monoclinic In₅Ga₃P₈ (C2/m) by r2SCAN → bulk modulus 83 GPa
tetragonal MnCoZrSi₂ (I4̄m2) by HSE06 → theoretical band gap 0.00 eV
tetragonal Mg₃La₄Ge (P4/mmm) by PET-OMAD-S (machine-learned potential) → energy of formation -0.35 eV per atom
monoclinic GaAl₅P₄Sb₂ (Cm) by rSCAN → hole mass (harmonic mean over directions) 0.315 m_e
tetragonal TiRh₄Al₅ (P4/mmm), -2.25% biaxial strain in (001), no Poisson relaxation by WC → theoretical band gap 0.00 eV
trigonal In₃Al₃As₅Sb (P3m1), with the lattice vectors of In₃Al₃P₅Sb by r2SCAN → mean distance to the nearest neighbour 2.474 Å, mean distance from the As site to its 4 nearest neighbours 2.490 Å
orthorhombic MgAgZn₂Se₄ (Fmm2) by rVV10 → density of states within about 0.4 eV of the Fermi level 0.501 states/eV per atom
cubic Ba₂HfFeO₆ (Fm3̄m) by HSE12 → net moment 0.20 μB per atom